DFT results

Calculations on the reaction CHCHO* → HCO* + CH* on Ru(10-15) with optB88-vdW//rev-vdW-DF2 (remark: the same calculation in rev-vdW-DF2 missed its lab check) yield an activation barrier from the adsorbed reactant of 0.81 eV.